| Compound | Case | Theory | Remark | C_Q (e²qQ/h) of ¹⁷O [MHz] |
|---|---|---|---|---|
| amorphous 1:1:4 indium-gallium-zinc oxide | O atom (bonded to 1 Ga and 3 Zn at 1.88 to 2.20 Å), pristine, quenched model 1 | r²SCAN with semicore states | such values missed their lab check; a learned potential made the glass | -2.46 |
| amorphous InGaO_x (In/Ga = 3/1) | O atom (bonded to 3 In; 2.85 Å from the defect) at interstitial H (charge -1; as H on metal; nearest metals In at 1.8 Å, In at 2.0 Å, Ga at 2.8 Å, In at 3.0 Å and Ga at 3.1 Å) | HSE06 on r²SCAN geometries | such values missed their lab check; a learned potential made the glass; usually not the lowest form at this charge | 2.19 |